Simulation summary

| compound | space group | case | method | remark | nuclear quadrupole coupling constant of ¹⁷O [MHz] | spin density integrated over the atom's Voronoi cell [electrons] |
|---|---|---|---|---|---|---|
| monoclinic HfO2 | P21/c | Cr on Hf's site, charge -1, spin 3/2, about C1 symmetry, nucleus: O with 1 Cr at 2.04 Å and 2 Hf at 2.05 to 2.12 Å, 2.04 Å from the atom with the most spin | r2SCAN on HSE06 geometries | - | -2.60 | 0.017 |
| alpha-quartz SiO2 | - | Ge–As defect pair (Ge_Si–As_Si), charge 0, spin 1/2, about C1 symmetry, nucleus: O with 1 Si at 1.63 Å and 1 As at 1.81 Å, 1.81 Å from the atom with the most spin | r2SCAN on HSE06 geometries | this charge is never the stable one | -5.91 | 0.245 |